Calculated properties

| formula | symmetry | functional | result |
|---|---|---|---|
| CaIrSi2 | #63 | DFT-r2SCAN | calcium electric field gradient (Vzz) -3.33 ×10²¹ V/m²; Ca-site field-gradient asymmetry parameter 0.75; magnitude of the Ca quadrupole coupling constant 3.29 MHz; highest ν_NQR(Ca) 0.663 MHz; silicon electric field gradient (Vzz) 3.83 ×10²¹ V/m²; Si-site field-gradient asymmetry parameter 0.28 |
| ordered K1.5Li0.5USe3 | #12 | r²SCAN+rVV10 | lithium electric field gradient (Vzz) 0.02 ×10²¹ V/m² |
| MnN2S2 | #2 | r²SCAN+rVV10 | manganese electric field gradient (Vzz) 0.47 ×10²¹ V/m²; Mn-site field-gradient asymmetry parameter 0.98; magnitude of the Mn quadrupole coupling constant 3.78 MHz; highest ν_NQR(Mn) 1.00 MHz |
| KThF5 | C2/c | DFT-r2SCAN | potassium electric field gradient (Vzz) -1.08 ×10²¹ V/m²; K-site field-gradient asymmetry parameter 0.06; magnitude of the K quadrupole coupling constant 1.57 MHz; highest ν_NQR(K) 0.787 MHz; thorium electric field gradient (Vzz) -25.4 ×10²¹ V/m²; Th-site field-gradient asymmetry parameter 0.87 |
| Mn2ZnC | #160 | DFT-r2SCAN | zinc electric field gradient (Vzz) -6.14 ×10²¹ V/m²; Zn-site field-gradient asymmetry parameter 0.00; magnitude of the Zn quadrupole coupling constant 18.1 MHz; highest ν_NQR(Zn) 5.43 MHz; carbon electric field gradient (Vzz) 0.47 ×10²¹ V/m²; C-site field-gradient asymmetry parameter 0.00 |
| Mg2CuN | Cmcm | DFT-r2SCAN | copper electric field gradient (Vzz) 2.80 ×10²¹ V/m²; Cu-site field-gradient asymmetry parameter 0.85; magnitude of the Cu quadrupole coupling constant 14.9 MHz; highest ν_NQR(Cu) 8.31 MHz; nitrogen electric field gradient (Vzz) -2.61 ×10²¹ V/m²; N-site field-gradient asymmetry parameter 0.41 |
| Nb3TeI6Br | #156 | r²SCAN+rVV10 | niobium electric field gradient (Vzz) -7.37 ×10²¹ V/m²; Nb-site field-gradient asymmetry parameter 0.00; magnitude of the Nb quadrupole coupling constant 57.0 MHz; highest ν_NQR(Nb) 9.50 MHz; tellurium electric field gradient (Vzz) -4.09 ×10²¹ V/m²; Te-site field-gradient asymmetry parameter 0.00 |
| Cu2MnInS4 | #121 | DFT-r2SCAN | sulfur electric field gradient (Vzz) 5.16 ×10²¹ V/m²; S-site field-gradient asymmetry parameter 0.13; magnitude of the S quadrupole coupling constant 8.66 MHz; highest ν_NQR(S) 4.34 MHz |
| CsTlSeO4 | #82 | r²SCAN+rVV10 | cesium electric field gradient (Vzz) 7.72 ×10²¹ V/m²; Cs-site field-gradient asymmetry parameter 0.00; magnitude of the Cs quadrupole coupling constant 0.640 MHz; highest ν_NQR(Cs) 0.137 MHz; thallium electric field gradient (Vzz) 6.90 ×10²¹ V/m²; Tl-site field-gradient asymmetry parameter 0.00 |
| V4CrGa | #12 | DFT-r2SCAN | chromium electric field gradient (Vzz) 3.11 ×10²¹ V/m²; Cr-site field-gradient asymmetry parameter 0.36; magnitude of the Cr quadrupole coupling constant 11.3 MHz; highest ν_NQR(Cr) 5.76 MHz; gallium electric field gradient (Vzz) 1.02 ×10²¹ V/m²; Ga-site field-gradient asymmetry parameter 0.46 |
| Sc4RhPd2Zn | #166 | DFT-r2SCAN | rhodium electric field gradient (Vzz) 0.53 ×10²¹ V/m²; Rh-site field-gradient asymmetry parameter 0.00; palladium electric field gradient (Vzz) -0.76 ×10²¹ V/m²; Pd-site field-gradient asymmetry parameter 0.00; magnitude of the Pd quadrupole coupling constant 12.2 MHz; highest ν_NQR(Pd) 3.65 MHz |
| Sr2Pd3AuZn4 | P-4m2 | DFT-r2SCAN | strontium electric field gradient (Vzz) 0.19 ×10²¹ V/m²; Sr-site field-gradient asymmetry parameter 0.81; magnitude of the Sr quadrupole coupling constant 1.39 MHz; highest ν_NQR(Sr) 0.218 MHz |
| Ag5Se | Cmmm | DFT-r2SCAN | selenium electric field gradient (Vzz) 3.76 ×10²¹ V/m²; Se-site field-gradient asymmetry parameter 0.27 |
| LaYAl | #107 | DFT-r2SCAN | lanthanum electric field gradient (Vzz) -14.6 ×10²¹ V/m²; La-site field-gradient asymmetry parameter 0.00; magnitude of the La quadrupole coupling constant 72.5 MHz; highest ν_NQR(La) 15.5 MHz; yttrium electric field gradient (Vzz) -2.82 ×10²¹ V/m²; Y-site field-gradient asymmetry parameter 0.00 |
| Zr2AgGa3 | #8 | DFT-r2SCAN | silver electric field gradient (Vzz) 4.56 ×10²¹ V/m²; Ag-site field-gradient asymmetry parameter 0.62 |
| Na6GeI8 | Fm-3m | r²SCAN+rVV10 | sodium electric field gradient (Vzz) 0.081 ×10²¹ V/m²; Na-site field-gradient asymmetry parameter 0.62; magnitude of the Na quadrupole coupling constant 0.204 MHz; highest ν_NQR(Na) 0.108 MHz; germanium electric field gradient (Vzz) 0.00 ×10²¹ V/m² |
| K2TlVSe4 | #121 | r²SCAN+rVV10 | vanadium electric field gradient (Vzz) -2.88 ×10²¹ V/m²; V-site field-gradient asymmetry parameter 0.00; magnitude of the V quadrupole coupling constant 3.62 MHz; highest ν_NQR(V) 0.777 MHz; selenium electric field gradient (Vzz) 7.03 ×10²¹ V/m²; Se-site field-gradient asymmetry parameter 0.57 |
| La2Co2In2C | #12 | DFT-r2SCAN | lanthanum electric field gradient (Vzz) 4.01 ×10²¹ V/m²; La-site field-gradient asymmetry parameter 0.75; magnitude of the La quadrupole coupling constant 20.0 MHz; highest ν_NQR(La) 4.02 MHz; cobalt electric field gradient (Vzz) 3.36 ×10²¹ V/m²; Co-site field-gradient asymmetry parameter 0.53 |
| Sr2NiSbO6 | #87 | r²SCAN+U | strontium electric field gradient (Vzz) -3.57 ×10²¹ V/m²; Sr-site field-gradient asymmetry parameter 0.00; magnitude of the Sr quadrupole coupling constant 26.3 MHz; highest ν_NQR(Sr) 4.39 MHz; nickel electric field gradient (Vzz) -1.50 ×10²¹ V/m²; Ni-site field-gradient asymmetry parameter 0.00 |
| Rb4Y3PuO8 | #166 | r²SCAN+U | yttrium electric field gradient (Vzz) 8.86 ×10²¹ V/m²; Y-site field-gradient asymmetry parameter 0.17 |
| TlInF3 | #139 | DFT-r2SCAN | thallium electric field gradient (Vzz) -2.10 ×10²¹ V/m²; Tl-site field-gradient asymmetry parameter 0.00; indium electric field gradient (Vzz) -21.5 ×10²¹ V/m²; In-site field-gradient asymmetry parameter 0.00; magnitude of the In quadrupole coupling constant 401 MHz; highest ν_NQR(In) 66.8 MHz |
| Na3Li3CoBr8 | R-3m | r²SCAN+U+rVV10 | sodium electric field gradient (Vzz) -0.26 ×10²¹ V/m²; Na-site field-gradient asymmetry parameter 0.32; magnitude of the Na quadrupole coupling constant 0.666 MHz; highest ν_NQR(Na) 0.339 MHz; lithium electric field gradient (Vzz) 0.008 ×10²¹ V/m²; Li-site field-gradient asymmetry parameter 0.68 |
| A-site-ordered perovskite DyCu3Fe4O12 | - | r²SCAN+U | dysprosium electric field gradient (Vzz) 0.00 ×10²¹ V/m²; copper electric field gradient (Vzz) -12.9 ×10²¹ V/m²; Cu-site field-gradient asymmetry parameter 0.32; magnitude of the Cu quadrupole coupling constant 68.5 MHz; highest ν_NQR(Cu) 34.8 MHz; iron electric field gradient (Vzz) -1.02 ×10²¹ V/m² |
| MnCo2ZnC | #123 | DFT-r2SCAN | carbon electric field gradient (Vzz) 0.10 ×10²¹ V/m²; C-site field-gradient asymmetry parameter 0.00 |